HSE06 with spin–orbit coupling gives the CdS–MgSTe (Te fraction 0.25) heterointerface, pseudomorphic on InP(001) an electron barrier from the first layer into the second of 1.380 eV, a hole barrier from the first layer into the second of -0.384 eV, a computed first layer's gap of 2.092 eV and a computed second layer's gap of 3.087 eV.